Computed values

Calculations on an added F atom (bonded to 1 Si at 1.68 Å and 1 Ga at 2.12 Å with an angle of 118°; 1.0 Å into the amorphous SiO2 from the interface at the Ga face (0001) of GaN) at an O vacancy with added F (charge +1; 1.0 Å into the amorphous SiO2 from the interface at the Ga face (0001) of GaN) in a stack of SiO<sub>2</sub> on polar-face GaN with PBEsol ΔSCF on HSE06 geometries (remark: atoms' shifts narrowly missed their lab check; one small model of the interface) yield a core-level F 1s binding energy (from the valence band maximum of GaN, calibrated to one measured line) of 685.83 eV. Calculations on an F atom (bonded to Hf of the surface) of reacted HF (split into F (on Hf) and H (on O)) on am-HfO<sub>2</sub> with a surface F concentration of 6.7 at./nm² (surface coverage 0.84 nm⁻²) with PBEsol ΔSCF on r2SCAN+rVV10 geometries (remark: its lab check passed, but had no case like this; one small patch, and a learned potential made the glass; the surface is metastable, as it has a lower form; other products may be lower) yield a core-level F 1s binding energy (from the vacuum level of the adsorbate-free surface, calibrated to one measured line) of 689.43 eV. With HSE06 ΔSCF on r2SCAN+rVV10 geometries, we obtain for an F atom (in C5H2F5O2; bonded to C; one of 4 alike) of reacted hexafluoroacetylacetone (enol) (split into C5H2F5O2 (on Al and N) and F (on Al)) on bare AlN(10-10) surface (surface coverage 1.08 nm⁻²) (remark: its lab check passed, but had no case like this; other products may be lower) a core-level F 1s binding energy (from the vacuum level of the adsorbate-free surface, calibrated to one measured line) of 693.39 eV. With PBEsol ΔSCF on r2SCAN+rVV10 geometries, we obtain for an F atom (bonded to Mo, and to Zn of the surface; one of 3 alike) of intact adsorbed MoF6 on pristine wurtzite ZnO(10-10) (surface coverage 0.75 nm⁻²) (remark: its lab check passed, but had no case like this; at best metastable, as a reacted form is lower; a bond of the surface opens) a core-level F 1s binding energy (from the vacuum level of the adsorbate-free surface, calibrated to one measured line) of 689.68 eV.